We ran PBE on HfMoN2 (space group P-6m2, hexagonal) and found that its density of states within about 0.2 eV of the Fermi energy is 0.279 states/eV per atom and its avg. Fermi velocity vF is 2.340 10⁵ m/s.